Within harmonic transition-state theory on r²SCAN+rVV10//rev-vdW-DF2, the dissociation of COH* into CO* and H* on N-terminated ε-TaN(10-11) (remark: the same calculation in rev-vdW-DF2 missed its lab check on barriers) is found to have a log10(kf/s⁻¹) at 200 °C of 7.8, a log10(kf/s⁻¹) at 300 °C of 8.7, a log10(kf/s⁻¹) at 400 °C of 9.3 and a log10 kb (s⁻¹ per site, unit coverages) at 300 °C of -1.7.
ScCp2Cl dechlorination (ScCp2Cl* + AlI3* → ScCp2* + AlClI3*) over Al/Sc-terminated Al3Sc(111) was studied in harmonic transition-state theory on rev-vdW-DF2 (remark: this method missed its lab check on barriers; further bonds break past the saddle), where its log10 of the site-normalized forward rate constant in s⁻¹ at unit coverages, 200 °C equals 4.5, its log10 of the site-normalized forward rate constant in s⁻¹ at unit coverages, 300 °C equals 5.9, its log10 of the site-normalized forward rate constant in s⁻¹ at unit coverages, 400 °C equals 6.9 and its log10 kb (s⁻¹ per site, unit coverages) at 300 °C equals 12.9.
the reaction CH4* → CH3* + H* on Mo(110) precovered with 5.3 CH3 per nm² (1.12 nm² cell) was studied in harmonic transition-state theory on r²SCAN+rVV10//rev-vdW-DF2 (remark: the same calculation in rev-vdW-DF2 missed its lab check on clean surfaces' barriers; the barrier may be too high, as the path starts above the reactants' lowest state), where its log10(kf/s⁻¹) at 200 °C equals 0.0, its log10(kf/s⁻¹) at 300 °C equals 1.8, its log10(kf/s⁻¹) at 400 °C equals 3.0, its log10 kb (s⁻¹ per site, unit coverages) at 300 °C equals 3.4 and its log10(reaction probability per collision from the gas) at 300 °C, site blocking by the layer ignored equals -9.6.
Within harmonic transition-state theory on rev-vdW-DF2, the reaction CHCHCHCH* → CHCHCH* + CH* on Al-terminated θ-CuAl2(001) (remark: this method missed its lab check on barriers) is found to have a log10(kf/s⁻¹) at 200 °C of 2.2, a log10(kf/s⁻¹) at 300 °C of 4.1, a log10(kf/s⁻¹) at 400 °C of 5.5 and a log10 kb (s⁻¹ per site, unit coverages) at 300 °C of -1.9.
breakdown of CHCHCHCCH already adsorbed on Hf/N-terminated HfN(100) into CHCHCH* and CHC* was studied in harmonic transition-state theory on optB88-vdW//rev-vdW-DF2 (remark: the same calculation in rev-vdW-DF2 missed its lab check on barriers; the program warned about an electronic state), where its log10(kf/s⁻¹) at 200 °C equals 4.2, its log10(kf/s⁻¹) at 300 °C equals 5.6, its log10(kf/s⁻¹) at 400 °C equals 6.6 and its log10 kb (s⁻¹ per site, unit coverages) at 300 °C equals 8.4.
dissociation of adsorbed Rh(cyclo[CH2CHCHCHCHCH]) into Rh* and cyclo[CH2CHCHCHCHCH]* on Rh(111) was studied in harmonic transition-state theory on rev-vdW-DF2 (remark: this method missed its lab check on barriers; DFT didn't follow the whole path), where its log10(kf/s⁻¹) at 200 °C equals 4.4, its log10(kf/s⁻¹) at 300 °C equals 5.8, its log10(kf/s⁻¹) at 400 °C equals 6.9 and its log10 kb (s⁻¹ per site, unit coverages) at 300 °C equals 5.5.
CH3N(CH3)CH2CNCH3* → CH3NCCH2* + N(CH3)2* on Si-terminated CoSi2(111) was studied in harmonic transition-state theory on r²SCAN+rVV10//rev-vdW-DF2 (remark: the same calculation in rev-vdW-DF2 missed its lab check on barriers), where its log10(kf/s⁻¹) at 200 °C equals 6.0, its log10(kf/s⁻¹) at 300 °C equals 7.4, its log10(kf/s⁻¹) at 400 °C equals 8.4 and its log10 kb (s⁻¹ per site, unit coverages) at 300 °C equals 0.9.
Within harmonic transition-state theory on rev-vdW-DF2, the loss of one H atom from adsorbed CCHOH to the Ir(111) surface, leaving CCHO* and H* (remark: this method missed its lab check on barriers) is found to have a log10(kf/s⁻¹) at 200 °C of 8.8, a log10(kf/s⁻¹) at 300 °C of 9.6, a log10(kf/s⁻¹) at 400 °C of 10.1 and a log10 kb (s⁻¹ per site, unit coverages) at 300 °C of 9.8.
C2H6(a) → 2 CH3(a) over Ru(10-15) was studied in harmonic transition-state theory on r²SCAN+rVV10//rev-vdW-DF2 (remark: the same calculation in rev-vdW-DF2 missed its lab check on barriers), where its log10(kf/s⁻¹) at 200 °C equals -2.4, its log10(kf/s⁻¹) at 300 °C equals 0.2, its log10(kf/s⁻¹) at 400 °C equals 2.1, its log10 kb (s⁻¹ per site, unit coverages) at 300 °C equals -6.3 and its log10 of the reactive sticking probability at 300 °C equals -8.8.
Within harmonic transition-state theory on rev-vdW-DF2, the loss of one F atom from adsorbed CF3C(O)CC(CF3)O to the Cu(111) surface, leaving CF2C(O)CC(CF3)O* and F* (remark: this method missed its lab check on barriers) is found to have a log10(kf/s⁻¹) at 200 °C of 3.6, a log10(kf/s⁻¹) at 300 °C of 5.3, a log10(kf/s⁻¹) at 400 °C of 6.5 and a log10 kb (s⁻¹ per site, unit coverages) at 300 °C of 9.4.
SiHI(a) → SiH(a) + I(a) on CoSi(100)-Co/Si was studied in harmonic transition-state theory on RPBE//rev-vdW-DF2 (remark: a bond is so stretched that an adsorbate may be little more than its pieces), where its log10(kf/s⁻¹) at 200 °C equals 9.4, its log10(kf/s⁻¹) at 300 °C equals 9.8 and its log10(kf/s⁻¹) at 400 °C equals 10.1.
the reaction CH3NCCH2* → CH3NC* + CH2* on Si-terminated MnP-type RhSi(011) (axes b < a < c) was studied in harmonic transition-state theory on optB88-vdW//rev-vdW-DF2 (remark: the same calculation in rev-vdW-DF2 missed its lab check on barriers), where its log10(kf/s⁻¹) at 200 °C equals 0.2, its log10(kf/s⁻¹) at 300 °C equals 2.5, its log10(kf/s⁻¹) at 400 °C equals 4.1, its log10 kb (s⁻¹ per site, unit coverages) at 300 °C equals 8.5 and its log10 of the reactive sticking probability at 300 °C equals 0.0.
the elementary step SiF3N(CH3)2* → SiF2N(CH3)2* + F* on the Si-terminated (011) surface of IrSi (axes b < a < c) was studied in harmonic transition-state theory on RPBE//rev-vdW-DF2 (remark: the saddle is mainly another motion than the bond's breaking; the reactant is unbound in this method, so this means little), where its log10(kf/s⁻¹) at 200 °C equals 9.0, its log10(kf/s⁻¹) at 300 °C equals 9.5 and its log10(kf/s⁻¹) at 400 °C equals 9.9.
Within harmonic transition-state theory on optB88-vdW//rev-vdW-DF2, *Mo(NH)(PF3)3 → *Mo(PF3)3 + *NH on β-Mo2N(001) (Mo/N-terminated) (remark: the same calculation in rev-vdW-DF2 missed its lab check on barriers) is found to have a log10(kf/s⁻¹) at 200 °C of 7.9, a log10(kf/s⁻¹) at 300 °C of 8.9, a log10(kf/s⁻¹) at 400 °C of 9.6 and a log10 kb (s⁻¹ per site, unit coverages) at 300 °C of 8.3.
CNH* dissociation into NH* and C* on the Al-terminated γ-TiAl(110) surface was studied in harmonic transition-state theory on optB88-vdW//rev-vdW-DF2 (remark: the same calculation in rev-vdW-DF2 missed its lab check on barriers), where its log10(kf/s⁻¹) at 200 °C equals 6.9, its log10(kf/s⁻¹) at 300 °C equals 8.0, its log10(kf/s⁻¹) at 400 °C equals 8.7 and its log10 kb (s⁻¹ per site, unit coverages) at 300 °C equals -1.8.
the reaction AlH3(N(CH3)3)* → AlH2(N(CH3)3)* + H* on Al-terminated RuAl(100) precovered with 14.9 Al per nm² (surface cell area 1.07 nm²) was studied in harmonic transition-state theory on RPBE//rev-vdW-DF2 (remark: a bond is so stretched that an adsorbate may be little more than its pieces; an adsorbed state may be short-lived; the layer is metastable; may be too fast, as any rise to the separated fragments isn't counted), where its log10(kf/s⁻¹) at 200 °C equals 8.6, its log10(kf/s⁻¹) at 300 °C equals 9.1 and its log10(kf/s⁻¹) at 400 °C equals 9.5.
Within harmonic transition-state theory on RPBE//rev-vdW-DF2, SiCl2OCH3* → SiClOCH3* + Cl* on the Si-terminated NbSi2(10-12) surface (remark: the surface itself rearranges) is found to have a log10(kf/s⁻¹) at 200 °C of 3.9, a log10(kf/s⁻¹) at 300 °C of 5.3, a log10(kf/s⁻¹) at 400 °C of 6.2 and a log10 kb (s⁻¹ per site, unit coverages) at 300 °C of 6.3.
Within harmonic transition-state theory on rev-vdW-DF2, CH3CCH(a) → CH3CC(a) + H(a) on RhAl(110)-Al/Rh (remark: this method missed its lab check on barriers) is found to have a log10(kf/s⁻¹) at 200 °C of 1.1, a log10(kf/s⁻¹) at 300 °C of 3.4, a log10(kf/s⁻¹) at 400 °C of 5.1, a log10 kb (s⁻¹ per site, unit coverages) at 300 °C of 5.8 and a log10 of the reactive sticking probability at 300 °C of 0.0.
Within harmonic transition-state theory on optB88-vdW//rev-vdW-DF2, the reaction MoCp2* → Mo(cyclo[CCHCHCHCH])(Cp)* + H* on Si-terminated Mo3Si(110) (remark: the same calculation in rev-vdW-DF2 missed its lab check on barriers) is found to have a log10(kf/s⁻¹) at 200 °C of 10.5, a log10(kf/s⁻¹) at 300 °C of 11.1, a log10(kf/s⁻¹) at 400 °C of 11.5 and a log10 kb (s⁻¹ per site, unit coverages) at 300 °C of 3.6.
the reaction Zr(CH3)(Cp)* → Zr(Cp)* + CH3* on Si-terminated ZrSi2(021) (axes c < a < b) was studied in harmonic transition-state theory on r²SCAN+rVV10//rev-vdW-DF2 (remark: the same calculation in rev-vdW-DF2 missed its lab check on barriers), where its log10(kf/s⁻¹) at 200 °C equals 11.1, its log10(kf/s⁻¹) at 300 °C equals 11.4, its log10(kf/s⁻¹) at 400 °C equals 11.7 and its log10 kb (s⁻¹ per site, unit coverages) at 300 °C equals 0.5.
Within harmonic transition-state theory on r²SCAN+rVV10//rev-vdW-DF2, the reaction Ti(N(CH3)2)2(NH3)* → Ti(HN(CH3)2)(N(CH3)2)(NH2)* on N/Ti-terminated TiN(100) (remark: the same calculation in rev-vdW-DF2 missed its lab check on barriers) is found to have a log10(kf/s⁻¹) at 200 °C of 4.0, a log10(kf/s⁻¹) at 300 °C of 5.7, a log10(kf/s⁻¹) at 400 °C of 6.8 and a decadic logarithm of the backward rate coefficient in s⁻¹ at 300 °C of 5.7.
the reaction Al(EtCp)Cl2* → Al(EtCp)Cl* + Cl* on Al/Ni-terminated NiAl(110) was studied in harmonic transition-state theory on r²SCAN+rVV10//rev-vdW-DF2 (remark: the same calculation in rev-vdW-DF2 missed its lab check on barriers), where its log10(kf/s⁻¹) at 200 °C equals 10.6, its log10(kf/s⁻¹) at 300 °C equals 11.0, its log10(kf/s⁻¹) at 400 °C equals 11.3, its log10 kb (s⁻¹ per site, unit coverages) at 300 °C equals 11.0 and its log10 of the reactive sticking probability at 300 °C equals 0.0.
Within harmonic transition-state theory on RPBE//rev-vdW-DF2, the reaction Ta(N(CH3)2)2* → Ta(CH3NCH2)(N(CH3)2)* + H* on Si-terminated TaSi2(10-12) (remark: the barrier may be too low, as DFT didn't follow the whole path) is found to have a log10(kf/s⁻¹) at 200 °C of -0.6, a log10(kf/s⁻¹) at 300 °C of 1.7, a log10(kf/s⁻¹) at 400 °C of 3.3 and a log10 kb (s⁻¹ per site, unit coverages) at 300 °C of 4.7.
SiCl3OCH(CH2N(CH3)2)(CH3)* → SiCl3* + dmap* on the Ni/Si-terminated NiSi(111) surface (dmap: 1-dimethylamino-2-propoxide) was studied in harmonic transition-state theory on r²SCAN+rVV10//rev-vdW-DF2 (remark: the same calculation in rev-vdW-DF2 missed its lab check on barriers; it probably has a faster way to split; only an estimate, as no saddle converged), where its log10(kf/s⁻¹) at 200 °C equals -1.6, its log10(kf/s⁻¹) at 300 °C equals 0.8, its log10(kf/s⁻¹) at 400 °C equals 2.5, its log10 kb (s⁻¹ per site, unit coverages) at 300 °C equals -7.1 and its log10 of the reactive sticking probability at 300 °C equals -4.1.
Within harmonic transition-state theory on RPBE//rev-vdW-DF2, CH2N(a) → HCN(a) + H(a) on CoAl(110)-Al/Co (remark: may include the slab's own magnetism) is found to have a log10(kf/s⁻¹) at 200 °C of 5.7, a log10(kf/s⁻¹) at 300 °C of 7.0, a log10(kf/s⁻¹) at 400 °C of 8.0 and a log10 kb (s⁻¹ per site, unit coverages) at 300 °C of 3.2.
the surface reaction CHCHCO* + O* ⟶ CCHCO* + OH* on the Co(0001) slab was studied in harmonic transition-state theory on optB88-vdW//rev-vdW-DF2 (remark: the same calculation in rev-vdW-DF2 missed its lab check on barriers), where its log10 of the site-normalized forward rate constant in s⁻¹ at unit coverages, 200 °C equals 0.5, its log10 of the site-normalized forward rate constant in s⁻¹ at unit coverages, 300 °C equals 2.7, its log10 of the site-normalized forward rate constant in s⁻¹ at unit coverages, 400 °C equals 4.3 and its log10 kb (s⁻¹ per site, unit coverages) at 300 °C equals 5.6.
Within harmonic transition-state theory on rev-vdW-DF2, the reaction SiClF3* → SiF3* + Cl* on Mo/Si-terminated tetragonal MoSi2(110) (remark: this method missed its lab check on barriers) is found to have a log10(kf/s⁻¹) at 200 °C of 8.6, a log10(kf/s⁻¹) at 300 °C of 9.2, a log10(kf/s⁻¹) at 400 °C of 9.7, a log10 kb (s⁻¹ per site, unit coverages) at 300 °C of -1.9 and a log10 of the reactive sticking probability at 300 °C of -3.0.
the reaction Pt(MeCp)(CH3)2* → Pt(CH3)2* + (MeCp)* on Si-terminated PtSi(011) (axes b < a < c) was studied in harmonic transition-state theory on optB88-vdW//rev-vdW-DF2 (remark: the same calculation in rev-vdW-DF2 missed its lab check on barriers; the barrier may be far too high, as the path may not begin at the reactant's lowest pose), where its log10(kf/s⁻¹) at 200 °C equals 6.4, its log10(kf/s⁻¹) at 300 °C equals 7.5 and its log10(kf/s⁻¹) at 400 °C equals 8.4.
the splitting of surface-bound SiCl2OC(CH3)(CHC(CH3)(O)) into surface-bound SiClOC(CH3)(CHC(CH3)(O)) and one Cl adatom on the CsCl-type RuSi(110) slab terminated by Ru and Si was studied in harmonic transition-state theory on rev-vdW-DF2 (remark: this method missed its lab check on barriers; the saddle has no imaginary mode on a rigid slab), where its log10(kf/s⁻¹) at 200 °C equals 6.2, its log10(kf/s⁻¹) at 300 °C equals 7.4, its log10(kf/s⁻¹) at 400 °C equals 8.3 and its log10 kb (s⁻¹ per site, unit coverages) at 300 °C equals 11.8.